Computed values

Mo₂RhNi in No. 139, (100) facet, 5.6 Å thick film; rMS-RPBEl; calculated electronic band gap: 0.00 eV
BaWN₃ in No. 12, (010) facet, 7.7 Å thick film; PBEsol; E_vac − E_VBM: 2.97 eV
ordered Mg₀.₅Hg₀.₅S in No. 8, (010) facet, 6.2 Å thick film; sX-LDA; electron affinity χ: 4.11 eV
NbCo₄Al in No. 216; MS0; electronic density of states near the Fermi level (within about 0.4 eV): 0.561 states/eV per atom; DOS spin polarization near E_F: 8.59 %; maximum local spin moment: 1.077 μB
PbBiVO₅ in No. 2, Vac_{Bi}×, 32-atom supercell; PBEsol; total spin magnetic moment of the cell: 1 μB; maximum local spin moment: 0.203 μB
YZrZn2 in P4/mmm, (110) surface, 7.2 Å film; HSE06; WF: 3.69 eV
LaPuBr6 in P-3; BEEF-vdW; total magnetic moment per atom: 0.62 μ_B/atom
Cu₃AgSb₄S₈ in No. 6; LDA; m_h* (harmonic average over directions): 2.130 m0